{"formula": "cleavage of the Ge-H bond in Ge(GeH₃)₃-H (Ge cluster model) by aqueous OH⁻", "case": "3 further explicit waters, etchant at 1 mol/L, direct path with no adduct", "xc": "LC-ωPBE-D3(BJ)/SMD//B3LYP-D4", "remark": "this method missed its lab check", "Gibbs energy of the reactant complex relative to the separated reactants (25 °C) [kJ/mol]": 28.4, "Gibbs energy of the intermediate relative to the separated reactants (with the bond broken and a new group on the center, 25 °C) [kJ/mol]": 124.4, "Gibbs energy of the second transition state relative to the separated reactants (H transfer, 25 °C) [kJ/mol]": 132.9, "Gibbs energy of the product complex relative to the separated reactants (25 °C) [kJ/mol]": 25.9}
{"formula": "HF-induced splitting of the Si–N bond in a water-solvated silicon nitride cluster (Si(NH₂)(OH)₂-N(SiH₃)₂)", "case": "3 further explicit waters, etchant at 1 mol/L, associative path", "xc": "r2SCAN-D4/SMD//B3LYP-D4", "remark": "this method missed its lab check", "Gibbs energy of the reactant complex relative to the separated reactants (25 °C) [kJ/mol]": -10.3, "Gibbs energy of the first transition state relative to the separated reactants (Si-F forms, 25 °C) [kJ/mol]": 17.3, "Gibbs energy of the first intermediate relative to the separated reactants (adduct, 25 °C) [kJ/mol]": -35.2, "Gibbs energy of the second intermediate relative to the separated reactants (adduct, 25 °C) [kJ/mol]": 25.7, "Gibbs energy of the third intermediate relative to the separated reactants (adduct, 25 °C) [kJ/mol]": 12.5, "Gibbs energy of the fourth transition state relative to the separated reactants (Si-N breaks, 25 °C) [kJ/mol]": 14.2}
{"formula": "Ge–Si bond oxidation in Ge(SiH₃)(OH)₂-SiH₃ (SiGe model cluster) by aqueous HO₂⁻", "case": "6 further explicit waters, etchant at 1 mol/L, multistep oxidation", "xc": "r2SCAN-D4/SMD//B3LYP-D4", "remark": "this method missed its lab check", "Gibbs energy of the reactant complex relative to the separated reactants (25 °C) [kJ/mol]": 3.4, "Gibbs energy of the first transition state relative to the separated reactants (Si-O forms, 25 °C) [kJ/mol]": 15.5, "Gibbs energy of the intermediate relative to the separated reactants (with the bond whole, 25 °C) [kJ/mol]": 6.3, "Gibbs energy of the second transition state relative to the separated reactants (Ge-O forms, Ge-Si breaks, O-O breaks and H transfer, 25 °C) [kJ/mol]": 5.6, "Gibbs energy of the product complex relative to the separated reactants (25 °C) [kJ/mol]": -453.7}
{"formula": "aqueous-phase Si–Cl scission of SiCl₂(OH)-Cl by the HF₂⁻ ion", "case": "3 further explicit waters, etchant at 1 mol/L, associative path", "xc": "r2SCAN-D4/SMD//B3LYP-D4", "remark": "this method missed its lab check", "Gibbs energy of the reactant complex relative to the separated reactants (25 °C) [kJ/mol]": 6.7, "Gibbs energy of the first transition state relative to the separated reactants (Si-F forms and H transfer, 25 °C) [kJ/mol]": 27.6, "Gibbs energy of the intermediate relative to the separated reactants (adduct, 25 °C) [kJ/mol]": -27.8, "Gibbs energy of the second transition state relative to the separated reactants (Si-Cl breaks, 25 °C) [kJ/mol]": -14.6, "Gibbs energy of the product complex relative to the separated reactants (25 °C) [kJ/mol]": -84.4}
{"formula": "the aqueous oxidation of the Si-Si bond of SiH(SiH3)F-SiH3 (a cluster model of silicon) by peracetic acid", "case": "3 further explicit waters, etchant at 1 mol/L, multistep oxidation", "xc": "PBE0-D3(BJ)/SMD//B3LYP-D4", "remark": "this method missed its lab check", "Gibbs energy of the reactant complex relative to the separated reactants (25 °C) [kJ/mol]": 23.5, "Gibbs energy of the first transition state relative to the separated reactants (Si-O forms and 2 H transfers, 25 °C) [kJ/mol]": 38.2, "Gibbs energy of the intermediate relative to the separated reactants (adduct, 25 °C) [kJ/mol]": 38.1, "Gibbs energy of the second transition state relative to the separated reactants (Si-O forms, Si-Si breaks, O-O breaks and 2 H transfers, 25 °C) [kJ/mol]": 63.4, "Gibbs energy of the product complex relative to the separated reactants (25 °C) [kJ/mol]": -481.8}
{"formula": "NH₃ attack on a Si(OH)₃-OSi(OH)₃ cluster representing SiO₂ with Si–O bond rupture in aqueous medium", "case": "3 further explicit waters, etchant at 1 mol/L, associative path", "xc": "r2SCAN-D4/SMD//B3LYP-D4", "remark": "this method missed its lab check", "Gibbs energy of the reactant complex relative to the separated reactants (25 °C) [kJ/mol]": -2.9, "Gibbs energy of the first transition state relative to the separated reactants (Si-N forms, 25 °C) [kJ/mol]": 38.4, "Gibbs energy of the intermediate relative to the separated reactants (adduct, 25 °C) [kJ/mol]": 24.1, "Gibbs energy of the second transition state relative to the separated reactants (Si-O breaks, 25 °C) [kJ/mol]": 85.2, "Gibbs energy of the product complex relative to the separated reactants (25 °C) [kJ/mol]": 37.0}
{"formula": "aqueous cleavage of the Si-H bond of Si(SiH3)3-H (a cluster model of silicon) by HF with HCl", "case": "3 further explicit waters, etchant at 1 mol/L, its parts already together, direct path with no adduct", "xc": "r2SCAN-D4/SMD//B3LYP-D4", "remark": "this method missed its lab check", "Gibbs energy of the reactant complex relative to the separated reactants (25 °C) [kJ/mol]": 29.4, "Gibbs energy of the transition state relative to the separated reactants (Si-F forms, Si-H breaks and 2 H transfers, 25 °C) [kJ/mol]": 101.4, "Gibbs energy of the product complex relative to the separated reactants (25 °C) [kJ/mol]": -28.9}
{"formula": "the aqueous cleavage of the Si-O bond of SiF3-OSi(NH2)3 (a cluster model of silicon oxynitride) by HF2⁻", "case": "3 further explicit waters, etchant at 1 mol/L, associative path", "xc": "ωB97M-V/C-PCM//B3LYP-D4", "remark": "this method missed its lab check", "Gibbs energy of the reactant complex relative to the separated reactants (25 °C) [kJ/mol]": 30.2, "Gibbs energy of the first intermediate relative to the separated reactants (adduct, 25 °C) [kJ/mol]": -23.6, "Gibbs energy of the second transition state relative to the separated reactants (Si-F forms, 25 °C) [kJ/mol]": 6.8, "Gibbs energy of the second intermediate relative to the separated reactants (adduct, 25 °C) [kJ/mol]": -31.4, "Gibbs energy of the third transition state relative to the separated reactants (3 H transfers, 25 °C) [kJ/mol]": -0.7, "Gibbs energy of the third intermediate relative to the separated reactants (adduct, 25 °C) [kJ/mol]": -35.9}
{"formula": "rupture of the Si–N linkage of Si(OH)₃-NH₂, a molecular model of silicon nitride, by HF together with acetic acid in aqueous medium", "case": "3 further explicit waters, etchant at 1 mol/L, its parts already together, associative path", "xc": "LC-ωPBE-D3(BJ)/SMD//B3LYP-D4", "remark": "this method missed its lab check", "Gibbs energy of the reactant complex relative to the separated reactants (25 °C) [kJ/mol]": -13.0, "Gibbs energy of the first transition state relative to the separated reactants (Si-F forms, 25 °C) [kJ/mol]": 1.7, "Gibbs energy of the intermediate relative to the separated reactants (adduct, 25 °C) [kJ/mol]": -44.9, "Gibbs energy of the second transition state relative to the separated reactants (Si-N breaks, 25 °C) [kJ/mol]": -25.4, "Gibbs energy of the product complex relative to the separated reactants (25 °C) [kJ/mol]": -75.0}
{"formula": "aqueous cleavage of the Si-O bond of SiF3-OSO2OH (a cluster model of SiO2 in sulfuric acid) by HF2⁻", "case": "3 further explicit waters, etchant at 1 mol/L, associative path", "xc": "r2SCAN-D4/SMD//B3LYP-D4", "remark": "this method missed its lab check", "Gibbs energy of the reactant complex relative to the separated reactants (25 °C) [kJ/mol]": -73.4, "Gibbs energy of the first intermediate relative to the separated reactants (adduct, 25 °C) [kJ/mol]": -118.1, "Gibbs energy of the second transition state relative to the separated reactants (Si-O forms, 25 °C) [kJ/mol]": -99.1, "Gibbs energy of the second intermediate relative to the separated reactants (adduct, 25 °C) [kJ/mol]": -115.6, "Gibbs energy of the third transition state relative to the separated reactants (Si-O breaks and 2 H transfers, 25 °C) [kJ/mol]": -102.1, "Gibbs energy of the product complex relative to the separated reactants (25 °C) [kJ/mol]": -147.6}
{"formula": "rupture of the B–O linkage in [B(OH)F₂-OSiH₃]⁻, a molecular cluster model of borosilicate glass, on reaction with HF₂⁻ under aqueous conditions", "case": "3 further explicit waters, etchant at 1 mol/L, dissociative path", "xc": "ωB97M-V/C-PCM//B3LYP-D4", "remark": "this method missed its lab check; continuum solvation is poor at so high a charge", "Gibbs energy of the reactant complex relative to the separated reactants (25 °C) [kJ/mol]": 24.3, "Gibbs energy of the intermediate relative to the separated reactants (with the bond broken and nothing in its place, 25 °C) [kJ/mol]": 91.6, "Gibbs energy of the product complex relative to the separated reactants (25 °C) [kJ/mol]": 18.6}
{"formula": "aqueous cleavage of the Si-O bond of Si-OH at a corner of the cage Si4O6, whose other corners bear H (a cluster model of SiO2) by H3PO4", "case": "3 further explicit waters, etchant at 1 mol/L, associative path", "xc": "r2SCAN-D4/SMD//B3LYP-D4", "remark": "this method missed its lab check", "Gibbs energy of the reactant complex relative to the separated reactants (25 °C) [kJ/mol]": 9.2, "Gibbs energy of the first intermediate relative to the separated reactants (adduct, 25 °C) [kJ/mol]": 26.8, "Gibbs energy of the second transition state relative to the separated reactants (H transfer, 25 °C) [kJ/mol]": 33.8, "Gibbs energy of the second intermediate relative to the separated reactants (adduct, 25 °C) [kJ/mol]": 36.8, "Gibbs energy of the third transition state relative to the separated reactants (Si-O breaks, 25 °C) [kJ/mol]": 48.0, "Gibbs energy of the product complex relative to the separated reactants (25 °C) [kJ/mol]": 28.2}
{"formula": "reaction in which H₂O₂ in water oxidizes the germanium–silicon bond of the SiGe model cluster Ge(OH)₂F-SiH₃", "case": "3 further explicit waters, etchant at 1 mol/L, multistep oxidation", "xc": "PBE0-D3(BJ)/SMD//B3LYP-D4", "remark": "this method missed its lab check", "Gibbs energy of the reactant complex relative to the separated reactants (25 °C) [kJ/mol]": 16.8, "Gibbs energy of the first intermediate relative to the separated reactants (with the bond whole, 25 °C) [kJ/mol]": 32.4, "Gibbs energy of the second transition state relative to the separated reactants (Ge-Si breaks and H transfer, 25 °C) [kJ/mol]": 40.3, "Gibbs energy of the second intermediate relative to the separated reactants (with the bond broken and nothing in its place, 25 °C) [kJ/mol]": -13.3, "Gibbs energy of the third intermediate relative to the separated reactants (with the bond broken and nothing in its place, 25 °C) [kJ/mol]": -25.2, "Gibbs energy of the fourth transition state relative to the separated reactants (Ge-O forms, O-O breaks and 3 H transfers, 25 °C) [kJ/mol]": 47.7}
{"formula": "the aqueous cleavage of the Al-O bond of Al(OH)F(H2O)-OAl(OH)2(H2O) (a cluster model of Al2O3) by HF", "case": "3 further explicit waters, etchant at 1 mol/L, a path on which the metal first binds the new group", "xc": "ωB97M-V/SMD//B3LYP-D4", "remark": "this method missed its lab check; includes the metal's uptake of water; the metal may hold too few waters; forms with a further bridge, which can be much lower, were left out", "Gibbs energy of the reactant complex relative to the separated reactants (25 °C) [kJ/mol]": -39.2, "Gibbs energy of the first transition state relative to the separated reactants (Al-F forms and H transfer, 25 °C) [kJ/mol]": 23.3, "Gibbs energy of the intermediate relative to the separated reactants (with the bond whole and a new group other than water on the metal, 25 °C) [kJ/mol]": -72.6, "Gibbs energy of the second transition state relative to the separated reactants (Al-O breaks, 25 °C) [kJ/mol]": -22.8, "Gibbs energy of the product complex relative to the separated reactants (25 °C) [kJ/mol]": -58.6}
{"formula": "aqueous cleavage of the Si-O bond of Si(OH)3-OH by water (helped by H3PO4)", "case": "3 further explicit waters, etchant at 1 mol/L, associative path", "xc": "r2SCAN-D4/SMD//B3LYP-D4", "remark": "this method missed its lab check", "Gibbs energy of the reactant complex relative to the separated reactants (25 °C) [kJ/mol]": 13.8, "Gibbs energy of the first intermediate relative to the separated reactants (adduct, 25 °C) [kJ/mol]": 68.1, "Gibbs energy of the second intermediate relative to the separated reactants (adduct, 25 °C) [kJ/mol]": 61.4, "Gibbs energy of the product complex relative to the separated reactants (25 °C) [kJ/mol]": 10.6}
{"formula": "Si–N bond cleavage in SiH₃-NHSiH₃ (a cluster model of H-rich nitride or polysilazane) by OH⁻ in aqueous solution", "case": "3 further explicit waters, etchant at 1 mol/L, associative path", "xc": "LC-ωPBE-D3(BJ)/SMD//B3LYP-D4", "remark": "this method missed its lab check", "Gibbs energy of the reactant complex relative to the separated reactants (25 °C) [kJ/mol]": 34.9, "Gibbs energy of the first transition state relative to the separated reactants (Si-O forms, 25 °C) [kJ/mol]": 48.3, "Gibbs energy of the intermediate relative to the separated reactants (adduct, 25 °C) [kJ/mol]": 23.2, "Gibbs energy of the second transition state relative to the separated reactants (Si-N breaks and H transfer, 25 °C) [kJ/mol]": 41.8, "Gibbs energy of the product complex relative to the separated reactants (25 °C) [kJ/mol]": -24.3}
{"formula": "aqueous cleavage of the Si-H bond of Si(AsH2)(SiH3)(OH)-H (a cluster model of silicon with arsenic) by OH⁻", "case": "3 further explicit waters, etchant at 1 mol/L, associative path", "xc": "LC-ωPBE-D3(BJ)/SMD//B3LYP-D4", "remark": "this method missed its lab check", "Gibbs energy of the reactant complex relative to the separated reactants (25 °C) [kJ/mol]": -9.7, "Gibbs energy of the first transition state relative to the separated reactants (Si-O forms, 25 °C) [kJ/mol]": 43.0, "Gibbs energy of the first intermediate relative to the separated reactants (adduct, 25 °C) [kJ/mol]": 4.5, "Gibbs energy of the second transition state relative to the separated reactants (Si-H breaks, 25 °C) [kJ/mol]": 51.9, "Gibbs energy of the second intermediate relative to the separated reactants (with the bond broken and a new group on the center, 25 °C) [kJ/mol]": 26.7, "Gibbs energy of the product complex relative to the separated reactants (25 °C) [kJ/mol]": -82.2}
{"formula": "Si-O bond breaking by F⁻(aq) in SiO₂ modeled as a Si(OH)F₂-OSiH₃ cluster", "case": "1 further explicit water, etchant at 1 mol/L, associative path", "xc": "ωB97M-V/SMD//B3LYP-D4", "remark": "this method missed its lab check; with so few waters the separated reactants lie too high, so the etchant seems too reactive", "Gibbs energy of the reactant complex relative to the separated reactants (25 °C) [kJ/mol]": -22.4, "Gibbs energy of the first transition state relative to the separated reactants (Si-F forms, 25 °C) [kJ/mol]": -10.1, "Gibbs energy of the intermediate relative to the separated reactants (adduct, 25 °C) [kJ/mol]": -56.4, "Gibbs energy of the second transition state relative to the separated reactants (Si-O breaks and H transfer, 25 °C) [kJ/mol]": 24.3, "Gibbs energy of the product complex relative to the separated reactants (25 °C) [kJ/mol]": -47.2}
{"formula": "HF attack on a GaCl₂(H₂O)-SbH₂ cluster representing GaSb with Ga–Sb bond rupture in aqueous medium", "case": "3 further explicit waters, etchant at 1 mol/L, a path on which the metal first binds the new group", "xc": "ωB97M-V/C-PCM//B3LYP-D4", "remark": "this method missed its lab check; includes the metal's uptake of water; the metal may hold too few waters", "Gibbs energy of the reactant complex relative to the separated reactants (25 °C) [kJ/mol]": 6.2, "Gibbs energy of the first transition state relative to the separated reactants (Ga-F forms and H transfer, 25 °C) [kJ/mol]": 39.9, "Gibbs energy of the first intermediate relative to the separated reactants (with the bond whole and a new group other than water on the metal, 25 °C) [kJ/mol]": 13.6, "Gibbs energy of the second transition state relative to the separated reactants (H transfer, 25 °C) [kJ/mol]": 90.9, "Gibbs energy of the second intermediate relative to the separated reactants (with the bond whole and a new group other than water on the metal, 25 °C) [kJ/mol]": 79.2, "Gibbs energy of the third transition state relative to the separated reactants (Ga-Sb breaks, 25 °C) [kJ/mol]": 62.1}
{"formula": "HF attack on a ScF₂(H₂O)-OSc(OH)₂(H₂O) cluster representing Sc₂O₃ with Sc–O bond rupture in aqueous medium", "case": "3 further explicit waters, etchant at 1 mol/L, a path on which the metal first binds the new group", "xc": "LC-ωPBE-D3(BJ)/SMD//B3LYP-D4", "remark": "this method missed its lab check; includes the metal's uptake of water; the metal may hold too few waters; forms with a further bridge, which can be much lower, were left out", "Gibbs energy of the reactant complex relative to the separated reactants (25 °C) [kJ/mol]": -69.4, "Gibbs energy of the first transition state relative to the separated reactants (Sc-F forms, 25 °C) [kJ/mol]": -51.2, "Gibbs energy of the intermediate relative to the separated reactants (with the bond whole and a new group other than water on the metal, 25 °C) [kJ/mol]": -113.5, "Gibbs energy of the product complex relative to the separated reactants (25 °C) [kJ/mol]": -68.4}
{"formula": "aqueous cleavage of the Si-Si bond of Si(OH)-Si across the dimer of a nine-atom cage cut from Si(100) and capped with H (a cluster model of silicon) by HF", "case": "3 further explicit waters, etchant at 1 mol/L, associative path", "xc": "ωB97M-V/SMD//B3LYP-D4", "remark": "this method missed its lab check", "Gibbs energy of the reactant complex relative to the separated reactants (25 °C) [kJ/mol]": 20.2, "Gibbs energy of the first intermediate relative to the separated reactants (adduct, 25 °C) [kJ/mol]": 54.6, "Gibbs energy of the second transition state relative to the separated reactants (Si-Si breaks, 25 °C) [kJ/mol]": 56.0, "Gibbs energy of the second intermediate relative to the separated reactants (with the bond broken and a new group on the center, 25 °C) [kJ/mol]": 49.9, "Gibbs energy of the third transition state relative to the separated reactants (2 H transfers, 25 °C) [kJ/mol]": 51.5, "Gibbs energy of the product complex relative to the separated reactants (25 °C) [kJ/mol]": -87.4}
{"formula": "Si–O bond cleavage in SiF₃-OSi(OH)₃ (SiO₂ cluster model) by HF with HCl in aqueous solution", "case": "3 further explicit waters, etchant at 1 mol/L, its parts already together, associative path", "xc": "ωB97M-V/SMD//B3LYP-D4", "remark": "this method missed its lab check", "Gibbs energy of the reactant complex relative to the separated reactants (25 °C) [kJ/mol]": 11.7, "Gibbs energy of the first transition state relative to the separated reactants (Si-F forms and H transfer, 25 °C) [kJ/mol]": 26.2, "Gibbs energy of the first intermediate relative to the separated reactants (adduct, 25 °C) [kJ/mol]": 5.9, "Gibbs energy of the second transition state relative to the separated reactants (Si-O forms and H transfer, 25 °C) [kJ/mol]": 27.9, "Gibbs energy of the second intermediate relative to the separated reactants (adduct, 25 °C) [kJ/mol]": 22.0, "Gibbs energy of the third intermediate relative to the separated reactants (adduct, 25 °C) [kJ/mol]": 12.2}
{"formula": "the aqueous cleavage of the Ga-N bond of GaCl2(H2O)-NH2 (a cluster model of GaN) by H3PO4", "case": "3 further explicit waters, etchant at 1 mol/L, a path on which the metal first binds the new group", "xc": "r2SCAN-D4/SMD//B3LYP-D4", "remark": "this method missed its lab check; includes the metal's uptake of water; the metal may hold too few waters", "Gibbs energy of the reactant complex relative to the separated reactants (25 °C) [kJ/mol]": 12.6, "Gibbs energy of the intermediate relative to the separated reactants (with the bond whole and a new group other than water on the metal, 25 °C) [kJ/mol]": -12.5, "Gibbs energy of the second transition state relative to the separated reactants (Ga-N breaks, 25 °C) [kJ/mol]": 43.4, "Gibbs energy of the product complex relative to the separated reactants (25 °C) [kJ/mol]": -23.8}
{"formula": "aqueous cleavage of the Ge-F bond of [GeF5-F]²⁻ by water", "case": "3 further explicit waters, in pure water, dissociative path", "xc": "r2SCAN-D4/SMD//B3LYP-D4", "remark": "this method missed its lab check; continuum solvation is poor at so high a charge", "Gibbs energy of the reactant complex relative to the separated reactants (25 °C) [kJ/mol]": 0.0, "Gibbs energy of the first transition state relative to the separated reactants (Ge-F breaks, 25 °C) [kJ/mol]": 85.3, "Gibbs energy of the intermediate relative to the separated reactants (with the bond broken and nothing in its place, 25 °C) [kJ/mol]": 82.8, "Gibbs energy of the product complex relative to the separated reactants (25 °C) [kJ/mol]": 20.1}